clean tungsten (110) surface, bis(tert-butylimido)bis(dimethylamido)molybdenum adsorbed on a full inhibitor layer of trimethoxy(propyl)silane (bound by Si(nPr)(OMe)3 → SiC5H13O2* + CH2O* + ½ H2; 2.0 per nm²), in-plane cell area 1.48 nm² by r²SCAN+rVV10 => shortest distance from the molecule's H to an inhibitor's H 2.06 Å, height of the precursor's Mo above the undisturbed layer's top heavy atom 1.5 Å, net Bader charge of the adsorbed molecule 0.00 e
clean (100) surface of TiN, bis(ethylbenzene)molybdenum adsorbed on a full inhibitor layer of butylphosphonic acid (bound by BuPO3H2 → PC4H10O3* + ½ H2; 5.6 per nm²), in-plane cell area 1.78 nm² by r²SCAN+rVV10 => shortest distance from the molecule's H to an inhibitor's H 2.23 Å, height of the precursor's Mo above the undisturbed layer's top heavy atom 4.4 Å, net Bader charge of the adsorbed molecule 0.07 e